DFT results

## GaZnScCa in F-43m, (1 1 0) face, 12.2 Å film
v2-sregTM results
work function: 3.42 eV

## NiZrHf2 in Pnma, (0 0 1) face, 8.6 Å film
PBEsol results
work function: 3.68 eV

## Ga4Rh5Ti in P4/mmm, (1 0 1) face, 11.5 Å film
r2SCAN+D3(BJ)-ATM results
work function: 4.22 eV

## Mn4UP2 in P42/mnm, (1 0 0) face, 3.5 Å film
PBEsol results
remark: doubtful
work function: 4.63 eV

## SnGa2AuSr in Imm2, (1 0 0) face, 8.7 Å film
LDA results
work function: 3.78 eV

## VZr2Si2 in P4/mbm, (1 0 0) face, 13.3 Å film
PBEsol results
work function: 3.78 eV

## SnTi6Sb2 in P-62m, (10-10) face, 18.6 Å film
PBEsol results
work function: 3.97 eV

## Ni2Zr3Si4 in C2/m, (0 1 0) face, 7.8 Å film
r2SCAN+rVV10 results
work function: 4.42 eV

## ZnIr3 in I4/mmm, (1 0 0) face, 5.7 Å film
vdW-DF3-opt2 results
work function: 5.54 eV

## Ni4Pd2Co in R3m, (11-20) face, 5.1 Å film
PBEsol results
work function: 4.69 eV

## In2ZnLa3 in P-3m1, (11-20) face, 8.1 Å film
r2SCAN+SOC results
work function: 3.31 eV

## PtHfGe in P-62m, (10-10) face, 17.4 Å film
r2SCAN-L results
work function: 3.51 eV

## Nb4Mn5Al in P4/mmm, (110) surface, 8.6 Å film
PBEsol results
work function: 4.55 eV

## Sr2Pt2Sn in C2/c, (100) surface, 9.8 Å film
rev-vdW-DF2 results
work function: 2.89 eV

## CrB-type YSi in Cmcm, (0 0 1) face, 17.1 Å film
PBEsol results
work function: 3.22 eV

## Pb3Li8 in C2/m, (1 1 0) face, 12.1 Å film
optB86b-vdW results
work function: 3.46 eV

## NiYP2 in I-4m2, (1 0 0) face, 3.8 Å film
LDA results
work function: 4.23 eV

## Cd3Zr in Pm-3m, (1 1 1) face, 10.0 Å film
PBEsol results
work function: 3.97 eV

## RuW2Ta3 in P4/mmm, (1 1 0) face, 4.5 Å film
r2SCAN+SOC results
work function: 4.55 eV

## Mo3Ru2Ni in P-6m2, (11-20) surface, 4.1 Å film
PBEsol results
work function: 4.25 eV

## PtLaAs, slab cut parallel to the (110) plane, about 7 Å thick (on the ordered crystal's own axes), with Gd for the outermost La
r²SCAN results
work function: 3.99 eV

## InNi2Y in R-3m, (11-20) face, 6.6 Å film
PBEsol results
work function: 3.82 eV

## Al2ZnY8 in C2/m, (1 0 0) face, 8.8 Å film
MS-PBEl results
work function: 3.12 eV

## TiNb2Ru3 in P-3m1, (11-20) surface, 8.8 Å film
r²SCAN results
work function: 4.47 eV